| crystal | symmetry | system | method | remark | result |
|---|---|---|---|---|---|
| Ga1 In1 O4 Zn1 | - | oxygen recoil atom, layered, Ga/Zn-ordered structure, axes b < a < c, bonded to 3 In and 1 Zn, 182-atom cell at 0 K, kicked about 3° off [-100], 30° from pointing at a bonded neighbour, on a line that passes 1.1 Å from the In atom 1.9 Å ahead, one trajectory after a recoil of 17.2 eV | r²SCAN molecular dynamics | may be off, as a trajectory didn't conserve energy well | elapsed time t at peak PE 84.3 fs; recoil atom displacement at peak potential energy 2.75 Å; minimum Ga–Ga distance reached in the cell 2.96 Å; Ga–In distance of closest approach in the simulation cell 3.07 Å; Ga–O distance of closest approach in the simulation cell 1.64 Å; Ga–Zn distance of closest approach in the simulation cell 2.83 Å |
| GaN | P63mc | recoiling N atom, wurtzite structure, bonded to 4 Ga, 192-atom cell at 0 K, kicked about 3° off the line of one of its bonds, towards that neighbour, 3° from pointing at a bonded neighbour, 71° from the c axis, on a line that passes 0.1 Å from the Ga atom 1.9 Å ahead, one trajectory after a recoil of 29.7 eV | r²SCAN molecular dynamics | - | elapsed time t at peak PE 5.8 fs; recoil atom displacement at peak potential energy 0.88 Å; minimum Ga–Ga distance reached in the cell 2.14 Å; Ga–N distance of closest approach in the simulation cell 1.12 Å; minimum N–N distance reached in the cell 1.35 Å |